First-principles data

thortveitite-type Ge2In2O7 (C2/m), Er substituting for In, 1/6 substitution by mTASK -> net spin moment of the cell 3 μB, largest spin moment on one atom 2.879 μB
tetragonal Ba3SiO5 (#140), Cs at the Ba position (CsBa) (8-fold site), 1/12 substitution by PBEsol+D3(BJ) (remark: doubtful: the moment doesn't fit the electron count, so bands are partly filled on this k-mesh) -> net spin moment of the cell 0.746 μB, largest spin moment on one atom 0.322 μB
fergusonite LaNbO4 (#15), Lu at the Nb position (LuNb), 1/4 substitution by vdW-DF2 -> net spin moment of the cell 1.999 μB, largest spin moment on one atom 0.502 μB
orthorhombic Na2MgAlF7 (#74), neutral vacancy on the Na sublattice (VNa) (4-fold site), 44-atom host supercell by SOGGA11 -> net spin moment of the cell 1 μB, largest spin moment on one atom 0.082 μB
rhombohedral K2PbCr2O8 (#166), neutral antisite Pb on the Cr sublattice (PbCr), 26-atom host supercell by HSE06 -> net spin moment of the cell 2 μB, largest spin moment on one atom 0.387 μB
monoclinic Sr2RuZnO6 (#12), Al at the Zn position (AlZn), 1/4 substitution by HSE06 -> net spin moment of the cell 9 μB, largest spin moment on one atom 1.768 μB
monoclinic Sc2BiSbTe6 (#8), neutral Sc self-interstitial (Sc_i), 30-atom host supercell by LDA (remark: doubtful) -> net spin moment of the cell 0.013 μB, largest spin moment on one atom 0.001 μB
tetragonal Rb2MnF5 (#123), Mg at the Mn position (MgMn), 1/4 substitution by PBEsol (remark: doubtful: the cell isn't fully relaxed) -> net spin moment of the cell 3.51 μB, largest spin moment on one atom 3.264 μB
B6As5Sb (Pm), neutral As vacancy (site 1 of 5), 48-atom cell by PBEsol -> net spin moment of the cell 1 μB, largest spin moment on one atom 0.235 μB
alpha-Cu3V2O8, P at the vanadium position (P_V), 1/4 substitution by LDA+U -> net spin moment of the cell 6 μB, largest spin moment on one atom 0.693 μB
HP3-SiS2, Mn at the Si position (MnSi), 1/8 substitution by PBEsol -> net spin moment of the cell 3 μB, largest spin moment on one atom 2.613 μB
tetragonal AgInS2, Ti at the In position (TiIn), 1/10 substitution by PBEsol (remark: doubtful: the moment doesn't fit the electron count, so bands are partly filled on this k-mesh) -> net spin moment of the cell 0.750 μB, largest spin moment on one atom 0.501 μB